DFT results

DFT (PBE) gives BeBON in R3m a compression modulus of 280 GPa.
DFT (r2SCAN) gives EuMg2N2 in P-3m1 a compression modulus of 108 GPa.